DFT results

Calculations on Zr6AlO [R-3] with r²SCAN yield a density of states within about 0.2 eV of the Fermi level of 0.814 states/eV per atom.